RhPt2Pd2Au3 [P2/m], -1% biaxial strain in the (001) plane by LDA (remark: doubtful) => maximum atom-resolved spin moment 0.000 μB
Al2PAs [Cm] by PBE+D4 (remark: doubtful) => CBM effective mass 0.32 mₑ
β-cobalt metal by LDA (VWN) => net magnetic moment μ 1.60 μ_B/atom [lab value: saturation moment per atom = 1.751 μB (fcc, extrapolated from measurements above the hcp-fcc transformation)]
Sb4SeS [Pc] by rVV10 => N(E) within ~0.4 eV of EF 0.478 states/eV per atom
Ca3SrNb2O9 [P-3m1] by PBEsol => CBM effective mass 0.72 mₑ
Tl5Sb4Bi [I-4m2] by PBE => formation energy from the elements 0.15 eV per atom
kappa-Fe3AlC [Pm-3m] by r2SCAN => N(E) within ~0.2 eV of EF 0.732 states/eV per atom, electron spin polarization in an energy window around EF -29.06 %, maximum atom-resolved spin moment 1.916 μB
Mo2PSe2 [R-3m], on the lattice of Mo2PTe2 by vdW-DF-cx => calculated E_gap 0.00 eV
tantalum(IV) oxide [Pbca] by PBE => formation energy from the elements -2.49 eV per atom
Mo2RuCoSi2 [Pmmm] by PBE => longest Si bond length in the first coordination shell 3.031 Å
Cu2ZnTiS4 [I-42m] by PBEsol => cell volume per atom 18.3 Å^3/atom
cubic disilver oxide [Pn-3m], -0.75% uniaxial strain along [110] by PET-MAD-S 1.6 (machine-learned potential) => strain energy -0.008 meV/atom, σ (uniaxial, tension positive) 0.034 GPa